Calculated properties

Formula	Method	d_NN(Ti) at the step foot [Å]	Absolute Hirshfeld spin moment at the foot of the step [μ_B]
single Sn atom adsorbed at an A-type, square-microfaceted step of Ti(0001)	GGA-PBEsol	2.80	0.01